Simulation summary

compound & system & functional & remark & work function of the bare surface [eV] \\
\hline
pristine Cu(100) & ordered monolayer of the thiol C6H6S (R-SH → RS* + ½ H2, R = phenyl), coverage 4.51 molecules nm⁻², 2 per surface cell & r2SCAN+rVV10 on rev-vdW-DF2 geometries & not checked against measurements & 4.65 \\